DFT results

Compound	Symmetry	Case	Theory	Remark	Result
alpha-Al2O3	R-3c	C on Al's site next to N on O's site, in its lowest form at each charge	r²SCAN	not checked against measurements	relaxation volume at charge -2, Fermi level at the top of the valence band 10.7 Å³; defect relaxation volume in charge state -2 at E_F = E_CBM -5.2 Å³; linear strain dependence of the formation energy under in-plane biaxial tension on (001), defect charge -2, Fermi level pinned at the valence band edge -411 meV/%; minimum ∂E_form/∂ε over orientations, uniaxial tension along [100] with lateral relaxation, charge state -2, Fermi level at E_v -178 meV/%; max. dE_f/dε over orientations (uniaxial stress ∥ [100], tensile ε > 0, q = -2, E_F = E_VBM) -85 meV/%
single O atom inserted into amorphous Ta50Si20N30	-	mean over cells, without zero-point energy	r²SCAN	not checked against measurements; the glass itself settled at a site, which makes this unsure; for H in metallic glasses such barriers are mostly above the measured ones; a learned potential made the glass	energy barrier to diffusion E_diff 2.24 eV
silicon carbide (SiC)	P63mc	substitutional Sn on the Si site at the (5,3) triple Shockley stacking fault on the (0001) plane, 4H polytype, Zhdanov numbers counted towards the Si face, charge 0	r2SCAN (VASP)	-	Q_Bader(Sn), site nearest the fault plane 1.5 e; closest tin–carbon contact at the position nearest the plane of the fault 2.085 angstrom; off-center displacement of Sn at the site closest to the fault plane 0.00 angstrom; QTAIM charge of Sn at a site remote from the fault 1.5 e; distance from Sn to its nearest C neighbor in the bulk-like region far from the fault 2.087 angstrom; off-site shift Δr(Sn) at a site remote from the fault 0.00 angstrom
silicon (100) surface in the 2×1 reconstruction with one fluorine atom bonded to each dimer atom	-	surface Si atom (bonded to 3 Si, and to C of the adsorbate; 1.5 Å below the adsorbate-free surface's top heavy atom) beside reacted AlMe3 (split into C2H6AlF (with F from the slab, on F) and CH3 (on Si)), coverage 0.85 per nm²	r2SCAN+rVV10	other products may be lower	shortest Si–Si bond length 2.35 angstrom; longest Si–Si bond 2.41 angstrom; Si(surface)-C(adsorbate) bond distance 1.88 angstrom
amorphous InGaZnO_x (In/Ga/Zn molar ratio 1/3/6)	-	O atom (bonded to 3 Ga at 1.89 to 1.91 Å), defect-free, quenched sample 4	HSE06 on r2SCAN geometries	such values missed their lab check; a learned potential made the glass	¹⁷O quadrupole coupling C_Q (eQV_zz/h) 5.91 MHz
gaseous RuCl2(CO)2⁺	-	doublet, cation of: dicarbonyldichlororuthenium	ωB97X-D3(BJ)	a ground state's spin is unsure	zero-point energy E_ZP 0.540 eV; minimum harmonic frequency ω_min 59 cm⁻¹; highest vibrational frequency in the harmonic approximation 2305 cm⁻¹
monoclinic hafnia	P21/c	Hg_Hf, net spin 1 μB at charge -1 and 0 μB at charge -2	r²SCAN	the host also self-traps holes; from an extrapolated curve; such barriers missed their lab check, and real ones can be far lower	classical barrier to hole trapping by the defect in charge state -2, from configuration-coordinate curves 0.04 eV
the gas-phase abstraction NbCl5 + H → NbCl4 + HCl	-	-	PBE0-D3(BJ)//ωB97X-D3(BJ)	the same calculation in ωB97M-V missed its lab check on transition metals' reaction enthalpies	Δ_rH(298 K) -141.6 kJ/mol